Q: What does PET-MAD-S 1.6+D3(BJ) (machine-learned potential) give for In2Ga3PAs4 (R3m) (at 6 GPa)?
A: The cell volume per atom is 22.3 Å3/atom.

Q: What does PBE+D3(BJ) give for trigonal VS2 (#164)?
A: The cell volume per atom is 15.9 Å3/atom.

Q: What does PET-MAD-S 1.6 (machine-learned potential) give for monoclinic NbW2Mo (#6)?
A: The cell volume per atom is 16.4 Å3/atom.

Task: estimate the MACE-MPA-0 (machine-learned potential) result for trigonal MgSnO2 (#156) (remark: doubtful: it relaxed to a cell whose proportions differ from the given one's by over 8%).
Answer: cell volume per atom 17.5 Å3/atom